Calculated properties

tetragonal dititanium nitride in P4_2/mnm, No. 136, vacancy-assisted manganese migration, substituting for Ti, as a complex with a vacant Ti site by r²SCAN (remark: not checked against measurements; activation energies built on it missed their lab check) -> migration barrier (within the (001) plane) 2.34 eV, upper bound on the migration barrier (in all three dimensions) 2.40 eV, top of the highest hop in which the guest moves (above the lowest guest-vacancy pair) 1.64 eV
Si vacancy on Ni-terminated δ-Ni2Si(100), unreconstructed, termination with the lowest surface energy by RPBE (remark: the same calculation in r2SCAN missed its lab check on pure metals' adatoms; its lowest form is Ni vacancy plus Ni on Si's site; a lower path may exist) -> migration barrier (along [010]) 1.32 eV, activation energy of diffusion, formation plus migration (along [010], stoichiometric crystal at 300 °C) 2.68 eV, migration barrier counted from the lowest metastable state on its path (along [010]) 1.25 eV, saddle-point energy relative to the unreconstructed defect (along [010]) 1.24 eV, migration barrier (across [010]) 2.24 eV, activation energy of diffusion, formation plus migration (across [010], stoichiometric crystal at 300 °C) 3.61 eV
W2C in P-31m, Si migration by the interstitial mechanism by HSE06 on r2SCAN geometries (remark: not checked against measurements; a hybrid on so coarse a k-mesh is unreliable in a metal) -> migration barrier (within the (001) plane) 1.15 eV
orthorhombic nickel monosilicide in Pnma, No. 62, magnesium interstitial migration, b is the shortest and c the longest lattice vector by r²SCAN (remark: not checked against measurements) -> migration barrier (along [010]) 1.71 eV, migration barrier (in all three dimensions) 1.96 eV, solution energy at the highest saddle (against bulk Mg) 4.71 eV, energy of the true interstitial above the lowest form, where it takes a host atom's site 0.33 eV, migration barrier as a true interstitial, never resting on a host atom's site 1.77 eV
zinc-blende GaP in F-43m, F migration by the interstitial mechanism, path: the lowest for long-range travel, charge -1 by HSE06 (remark: not checked against measurements) -> migration barrier 1.09 eV, migration volume (positive if pressure raises the barrier) 0.3 Å³, slope of the migration barrier with tensile biaxial strain in the (001) plane -2 meV/%, slope of the migration barrier with tensile strain under uniaxial stress along [110] (minimum over orientations) -33 meV/%, slope of the migration barrier with tensile strain under uniaxial stress along [110] (maximum over orientations) 31 meV/%
Al adatom on Al-terminated D023 Al3Zr(112), unreconstructed, termination with the lowest surface energy by r²SCAN (remark: this method missed its lab check on pure metals' adatoms; may include the magnetism of the slab's underside) -> migration barrier (along [-110]) 0.48 eV, activation energy of diffusion, formation plus migration (along [-110], stoichiometric crystal at 300 °C) 0.88 eV, migration barrier counted from the lowest metastable state on its path (along [-110]) 0.32 eV, migration barrier (across [-110]) 1.33 eV, activation energy of diffusion, formation plus migration (across [-110], stoichiometric crystal at 300 °C) 1.73 eV
hexagonal vanadium mononitride in P-6m2, No. 187, vacancy-assisted aluminum migration, substituting for V, as a complex with a vacant V site by PBEsol on r2SCAN geometries (remark: not checked against measurements; a structure wasn't relaxed in its final electronic state; activation energies built on it missed their lab check) -> migration barrier (within the (001) plane) 2.74 eV, upper bound on the migration barrier (in all three dimensions) 3.20 eV, top of the highest hop in which the guest moves (above the lowest guest-vacancy pair) 1.35 eV
hexagonal AlTi2C in P6_3/mmc, No. 194, vacancy-assisted silicon migration, substituting for Al, as a complex with a vacant Al site by PBEsol on r2SCAN geometries (remark: not checked against measurements; activation energies built on it missed their lab check) -> migration barrier (within the (001) plane) 0.90 eV, top of the highest hop in which the guest moves (above the lowest guest-vacancy pair) 0.77 eV
Al adatom on a CsCl-type RuAl(111) surface whose outermost layer is aluminum, unreconstructed, termination with the lowest surface energy by r²SCAN (remark: this method missed its lab check on pure metals' adatoms; this ideal face wouldn't be stable in equilibrium; uses lower magnetic states in which it wasn't relaxed) -> migration barrier 0.88 eV
tetragonal Ti2CN in I4_1/amd, No. 141, vacancy-assisted silicon migration, ordered alloy, substitutional on the Ti site, paired with a Ti vacancy by PBEsol on r2SCAN geometries (remark: not checked against measurements; activation energies built on it missed their lab check) -> migration barrier (along [100]) 4.21 eV, upper bound on the migration barrier (in all three dimensions) 4.24 eV, top of the highest hop in which the guest moves (above the lowest guest-vacancy pair) 1.74 eV
hexagonal tungsten carbide in P-6m2, No. 187, vacancy-assisted nickel migration, substituting for C, as a complex with a vacant C site by optB86b-vdW on r2SCAN geometries (remark: not checked against measurements; activation energies built on it missed their lab check) -> migration barrier (within the (001) plane) 2.32 eV, upper bound on the migration barrier (in all three dimensions) 4.62 eV, top of the highest hop in which the guest moves (above the lowest guest-vacancy pair) 0.08 eV
hexagonal tantalum disilicide in P6_222, No. 180, vacancy-assisted platinum migration, substituting for Si, as a complex with a vacant Si site by RPBE on r2SCAN geometries (remark: not checked against measurements; activation energies built on it missed their lab check) -> migration barrier (along [001]) 0.82 eV, upper bound on the migration barrier (in all three dimensions) 0.83 eV, top of the highest hop in which the guest moves (above the lowest guest-vacancy pair) 0.82 eV
orthorhombic disilicon dinitride oxide in Cmc2_1, No. 36, phosphorus interstitial migration, path: the lowest for long-range travel along one line, charge -1 by r²SCAN (remark: not checked against measurements) -> migration barrier 1.49 eV, migration volume (positive if pressure raises the barrier) -5.5 Å³, slope of the migration barrier with tensile biaxial strain in the (001) plane 115 meV/%, slope of the migration barrier with tensile strain under uniaxial stress along [100] 31 meV/%
tetragonal dimolybdenum nitride in I4_1/amd, No. 141, vacancy-assisted copper migration, substituting for Mo, as a complex with a vacant Mo site by PBEsol on r2SCAN geometries (remark: not checked against measurements; the host's order may not be its lowest; the perfect host can distort, which makes this less sure; activation energies built on it missed their lab check) -> migration barrier (in all three dimensions) 2.77 eV, top of the highest hop in which the guest moves (above the lowest guest-vacancy pair) 0.08 eV
Si vacancy on the Si termination of C49-phase ZrSi2(021), surface atoms repositioned to the most stable arrangement identified in the cell of the ideal termination by RPBE (remark: the same calculation in r2SCAN missed its lab check on pure metals' adatoms; a lower path may exist; uses lower magnetic states in which it wasn't relaxed) -> migration barrier (across [100]) 1.85 eV, activation energy of diffusion, formation plus migration (across [100], stoichiometric crystal at 300 °C) 2.88 eV
diffusion of the interstitial H along the Σ19 (331)[1-10] symmetric tilt grain boundary in diamond-cubic Si, net charge 0 e by DD-PBE0 (remark: not checked against measurements) -> migration barrier (along [11-6]) 0.63 eV